[DFT-r2SCAN] cubic Sr2Si, (111) surface plane: IP = 2.45 eV
[DFT-r2SCAN] BaMg2O3 (C2/m), (001) surface plane: IP = 3.12 eV
[DFT-r2SCAN] Au3PSe4 (Pmn21), (120) surface plane: IP = 5.19 eV
[DFT-PBEsol] BaLu2Te4 (Pnma), (100) surface plane: IP = 4.20 eV
[DFT-r2SCAN] CuCrS2 (R3m), (11-20) surface: IP = 5.39 eV
[r2SCAN+rVV10] kieserite (MgSO4·H2O), (111) surface plane: IP = 7.25 eV
[DFT-r2SCAN] alpha-Zr2N2S, (01-11) surface plane: IP = 5.31 eV
[DFT-r2SCAN] Zn3MnS4 (I-42m), (102) surface plane: IP = 6.02 eV
[DFT-r2SCAN] Rb3AuPb4 (Pmmn), (110) surface plane: IP = 2.29 eV
[DFT-r2SCAN] SrLaNiRuO6 (Pc), (010) surface plane: IP = 5.19 eV
[r2SCAN+rVV10] monoclinic NaSbS2 (C2/c), (010) surface: IP = 4.68 eV
[r2SCAN+rVV10] Pd2S3 (Pmmn), (001) surface plane: IP = 5.07 eV
[r2SCAN+rVV10] GeI3 (R-3), (0001) surface plane: IP = 6.68 eV
[DFT-r2SCAN] Sr2(CN2)F2 (P-3m1), (01-11) surface plane: IP = 4.77 eV
[DFT-r2SCAN] CaMgSi (Pnma), (100) surface: IP = 2.08 eV
[DFT-r2SCAN] NaSbF6 (Fm-3m), (100) surface plane: IP = 10.42 eV
[DFT-r2SCAN] Rb2KAlO3 (C2/m), (11-1) surface plane: IP = 2.88 eV
[r2SCAN+rVV10] 2H-WTe2 (P63/mmc), (0001) surface: IP = 4.84 eV
[DFT-r2SCAN] akimotoite (MgSiO3) (R-3), (0001) surface plane: IP = 5.20 eV
[r2SCAN+U] inverse spinel NiFe2O4 (Imma), (110) surface plane: IP = 5.60 eV
[DFT-PBEsol] Rb3Hg4Bi2 (C2/m), (112) surface: IP = 3.48 eV
[r2SCAN+rVV10] ZrSe3 (P21/m), (001) surface plane: IP = 5.63 eV
[r2SCAN+rVV10] CdGaSbTe (R3m), (11-20) surface plane: IP = 5.11 eV
[DFT-r2SCAN] pseudobrookite-type Sc2TiO5, (110) surface plane: IP = 6.44 eV